DFT results

[DD-r²SCANH] tetragonal PbTiO3 (P4mm), Fe substituting for Pb, 1 in 8 (remark: doubtful: the run may have ended in a false, metastable or unconverged electronic or spin state): calculated largest E_g near the Fermi energy = 2.931 eV, calculated highest occupied to lowest unoccupied eigenvalue gap = 2.931 eV, total spin moment per cell = 2 Bohr magnetons, maximum site-projected spin moment = 1.971 Bohr magnetons
[PBEsol+SOC] silicon diselenide (P21/c, #14): calculated largest E_g near the Fermi energy = 2.261 eV, calculated highest occupied to lowest unoccupied eigenvalue gap = 2.261 eV [measured: SiSe2 (phase not stated): band gap = 2.4 eV]
[HSE06] SrSnF6 (P312, #149): calculated largest E_g near the Fermi energy = 8.036 eV, calculated highest occupied to lowest unoccupied eigenvalue gap = 8.036 eV
[v2-sregTM] beryllium hydride (I-42d, #122): calculated largest E_g near the Fermi energy = 4.775 eV, calculated highest occupied to lowest unoccupied eigenvalue gap = 4.775 eV
[HSE06] MgCdSeTe (I212121): calculated largest E_g near the Fermi energy = 2.155 eV, calculated highest occupied to lowest unoccupied eigenvalue gap = 2.155 eV
[HSE06] Sr2TaN3 (C2/c, #15), As substituting for N (AsN) (site 1 of 4), 1 in 12: calculated largest E_g near the Fermi energy = 2.933 eV, calculated highest occupied to lowest unoccupied eigenvalue gap = 2.933 eV
[mBEEF] Mg2AsN3 (Cmc21, #36), S substituting for N (SN) (next to 1 As), 1 in 24: calculated largest E_g near the Fermi energy = 2.467 eV, calculated highest occupied to lowest unoccupied eigenvalue gap = 0.316 eV
[HLE17] BaPb2S3 (P-3m1, #164), neutral Pb antisite on the S site (PbS) (next to 6 Pb), 24-atom cell: calculated largest E_g near the Fermi energy = 0.430 eV, calculated highest occupied to lowest unoccupied eigenvalue gap = 0.000 eV
[PBEsol0] Ag2HgSnSe4 (Pmn21, #31), Mo substituting for Ag (MoAg), 1 in 8: calculated largest E_g near the Fermi energy = 1.414 eV, calculated highest occupied to lowest unoccupied eigenvalue gap = 1.414 eV, total spin moment per cell = 1 Bohr magnetons, maximum site-projected spin moment = 1.137 Bohr magnetons
[LDA] HgPb2Br4 (C2/m, #12), neutral Pb monovacancy (VPb), 35-atom cell: calculated largest E_g near the Fermi energy = 1.529 eV, calculated highest occupied to lowest unoccupied eigenvalue gap = 1.529 eV
[HSEsol] WAlO4 (C2/m, #12), Ag substituting for W (AgW), 1 in 8: calculated largest E_g near the Fermi energy = 1.617 eV, calculated highest occupied to lowest unoccupied eigenvalue gap = 1.617 eV, total spin moment per cell = 1 Bohr magnetons, maximum site-projected spin moment = 0.520 Bohr magnetons
[r2SCAN] YSc3Al4N8 (Cm), P substituting for N (site 5 of 8), 3.12% P (remark: doubtful: the cells may differ in a second way, such as a distortion that only some of them made, so their differences needn't come from the stated change): calculated largest E_g near the Fermi energy = 1.492 eV, calculated highest occupied to lowest unoccupied eigenvalue gap = 1.492 eV